According to HSE06 on r2SCAN geometries, an O atom (bonded to 2 Ga and 1 Zn; 3.15 Å from the defect) at an O vacancy holding one H (charge +1; as H on metal; the missing O was bonded to 1 In, 2 Ga and 1 Zn; nearest metals Ga at 1.7 Å, In at 2.5 Å, Ga at 2.6 Å, Zn at 2.7 Å and Ga at 3.4 Å) in reduced-density amorphous InGaZnO$_{4}$ (ρ = 5.53 g cm⁻³) (remark: such values missed their lab check; a learned potential made the glass) has a ¹⁷O quadrupolar coupling constant C_Q of 5.36 MHz.